{"compound": "Al5Au5Sr2", "space_group": "Pmmm", "system": "Pd on the Au site (next to 6 Al), 1 in 10", "method": "WC", "average DOS within approximately ±0.4 eV of the Fermi level [states/eV per atom]": 0.397}
{"compound": "YCu2Ga2", "space_group": "I4/mmm", "system": "neutral Y-on-Ga antisite, 25-atom cell, from the pure elements", "method": "DFT-LDA", "remark": "doubtful: it includes the strain energy of another functional's geometry", "E_form [eV]": 1.44}
{"compound": "(11-20)-oriented OSrTeZn surface", "space_group": "P63mc", "system": "4.2 Å film", "method": "HSE", "mean NN distance [Å]": 2.127, "slab thickness between the outermost nuclei [Å]": 2.898, "smallest interatomic separation [Å]": 1.829}
{"compound": "(11-20)-oriented BaPtSiSr surface", "space_group": "R3m", "system": "4.3 Å film", "method": "HSE", "average DOS within approximately ±0.2 eV of the Fermi level [states/eV per atom]": 0.640}
{"compound": "HfMoFe4", "space_group": "F-43m", "system": "Zr substituting for Hf, 1 in 4", "method": "TM", "average DOS within approximately ±0.4 eV of the Fermi level [states/eV per atom]": 1.228, "electron spin polarization in an energy window around EF [%]": 15.02, "net spin magnetization integrated over the cell [μ_B]": 30.5, "max. atomic spin moment ms [μ_B]": 1.978}
{"compound": "(110)-oriented Cd2OSe surface", "space_group": "Cmc21", "system": "7.2 Å film", "method": "PET-OMat-S (machine-learned potential)", "remark": "doubtful: the cells may differ in a second way, such as a distortion that only some of them made, so their differences needn't come from the stated change", "E_surf [J m-2]": 0.17}
{"compound": "FeNa2O4Tl", "space_group": "P2/m", "system": "Al on the Tl site, 1 in 4", "method": "PBEsol+U", "net spin magnetization integrated over the cell [μ_B]": 0.000, "max. atomic spin moment ms [μ_B]": 4.122}
{"compound": "C5HfTa5", "space_group": "C2/m", "system": "neutral N in an interstitial position, 33-atom cell", "method": "r²SCAN", "maximum host-atom displacement [Å]": 0.054}
{"compound": "(100)-oriented In2PSb surface", "space_group": "C2", "system": "17.5 Å film", "method": "HSE", "conduction band minimum below the vacuum level [eV]": 3.96}
{"compound": "BiCa2Na3O6", "space_group": "Fddd", "system": "neutral Ca self-interstitial, 24-atom cell", "method": "r²SCAN", "maximum host-atom displacement [Å]": 3.165}
{"compound": "(10-10)-oriented Ge2Mn6P surface", "space_group": "P-62m", "system": "5.5 Å film", "method": "r²SCAN", "E_surf [J m-2]": 1.70}
{"compound": "La4MgSn4Zn3", "space_group": "C2/m", "method": "r²SCAN", "computed band gap Eg [eV]": 0.00}
{"compound": "Br2CdCl2Na2", "space_group": "Cmmm", "method": "vdW-DF-C09", "mean atomic volume [A^3/atom]": 26.0}
{"compound": "CaSiSr", "space_group": "F-43m", "system": "neutral antisite Ca on the Sr sublattice, 24-atom cell", "method": "HSE", "computed largest Eg near the Fermi energy [eV]": 0.937, "computed gap between the highest occupied and lowest unoccupied levels [eV]": 0.937}
{"compound": "CuSiY", "space_group": "P63/mmc", "system": "neutral Cu monovacancy, 24-atom cell, from the pure elements", "method": "r2SCAN+D3(BJ)-ATM", "E_form [eV]": 1.34}
{"compound": "AuPd6Pt", "space_group": "P4/mmm", "method": "mBEEF", "average DOS within approximately ±0.4 eV of the Fermi level [states/eV per atom]": 1.489}